First-principles data

tetragonal P4mm PbTiO3(001) ferroelectric capacitor with Al(001) electrodes under short-circuit boundary conditions, 17 cation planes thick, ending in TiO2, fcc Al strained to fit the film, abrupt single-domain model
functional: PBEsol with a finer k-mesh on r2SCAN+rVV10 geometries
remark: the same calculation in r2SCAN+rVV10 missed its lab check; sensitive to the k-mesh; carriers spilled into the film in r2SCAN+rVV10, so barriers and fields reflect a pinned band edge, not the interface; includes any change in the interface's bonding
electron barrier change ΔΦ_n upon polarization switching (away from the electrode minus toward it): 0.29 eV

reaction SiCl* → Cl* + Si* on Si/Ti-terminated Ti5Si3(0001)
functional: harmonic transition-state theory on rev-vdW-DF2
remark: this method missed its lab check on barriers; the program warned about an electronic state; the barrier may be too low, as DFT didn't follow the whole path
log10 of the rate constant of the forward reaction in s⁻¹ at 200 °C: 11.9
log10 of the rate constant of the forward reaction in s⁻¹ at 300 °C: 12.0
log10 of the rate constant of the forward reaction in s⁻¹ at 400 °C: 12.0
log10 of the reverse reaction rate per site in s⁻¹ at unit coverages and 300 °C: -0.1

reaction Al(CH3CH(CH2)CH3)2(hfac)* → Al(CH3CH(CH2)CH3)2* + hfac* on Al-terminated θ-CuAl2(001), hfac: hexafluoroacetylacetonate
functional: optB88-vdW//rev-vdW-DF2
remark: the same calculation in rev-vdW-DF2 missed its lab check; DFT didn't follow the whole path
intrinsic activation energy of the surface step, from the adsorbed reactant: 0.84 eV
saddle-point energy with respect to the gaseous reactant: -2.16 eV

amorphous HfO2 with 6.7 OH per nm², HfI4 adsorbed on a full inhibitor layer of aniline (bound by aniline + OH* → C6H6N* + H2O; 4.2 per nm²), 1.19 nm² cell, gas at 10 Pa
functional: transition-state theory on optB88-vdW//r2SCAN+rVV10
remark: not checked against measurements; one patch of a glass that a learned potential made; with estimated vibrations
log₁₀ of the equilibrium fractional surface coverage of the undissociated molecule at 250 °C, reactions excluded: -7.9

amorphous Al2O3 layer between (001)-oriented TiN electrodes with an additional 5.2 oxygen atoms per square nanometre, Al atom (bonded to 1 H at 1.68 Å and 3 O at 1.74 to 1.80 Å; bonded to the added H; 2.8 Å into the amorphous Al2O3 from the electrode's outer plane) at H on O's site (1.8 Å into the amorphous Al2O3 from the electrode's outer plane) in a stack
functional: r2SCAN ΔSCF
remark: atoms' shifts narrowly missed their lab check; one small model of the interface; the stack has a lower, rebuilt form; the oxide's binding energies are probably too high
Al 2p BE (vs. E_F, calibrated to one measured line): 74.31 eV

an isolated pair of neutral He and In atoms, lowest electronic state found, relative to the separate atoms
functional: scalar-relativistic PBE0
remark: not checked against measurements
interatomic potential energy U(r) at r = 0.3 Å: 862.7 eV
interatomic potential energy U(r) at r = 0.35 Å: 594.7 eV
interatomic potential energy U(r) at r = 0.4 Å: 419.8 eV
interatomic potential energy U(r) at r = 0.45 Å: 303.9 eV
interatomic potential energy U(r) at r = 0.5 Å: 225.6 eV
interatomic potential energy U(r) at r = 0.6 Å: 133.0 eV

non-crystalline In–Ga–Zn oxide with [In]:[Ga]:[Zn] = 1:1:4, O atom (bonded to 1 In, 1 Ga and 2 Zn; 3.34 Å from the defect) at an O vacancy holding two H (charge 0; as two H on metals; the missing O was bonded to 1 In and 3 Zn; nearest metals Zn at 1.9 Å, Zn at 2.1 Å, Zn at 2.3 Å, In at 2.6 Å and Zn at 3.1 Å)
functional: r2SCAN
remark: not checked against measurements; a learned potential made the glass; with the core hole its sign may differ
O 1s XPS binding energy shift (initial-state approximation) referenced to the mean of all O sites in the defect-free film: 0.88 eV
O 1s binding energy shift in the initial-state approximation, relative to the same atom without the defect: 0.18 eV

isolated Br⁰–I⁰ atom pair, lowest electronic state found, classical scattering, repulsive part of the potential, vs. center-of-mass energy
functional: scalar-relativistic MP2
remark: not checked against measurements
σ_m at 100 eV: 5.33 Å²
σ_m at 300 eV: 3.30 Å²